* Pt7Pd2 [P-31m], (0001) surface, 20.3 Å film: WC calculated energy gap 0.00 eV
* O3OsTl [No. 148], (11-20) face, 8.2 Å thick film: HISS calculated energy gap 0.31 eV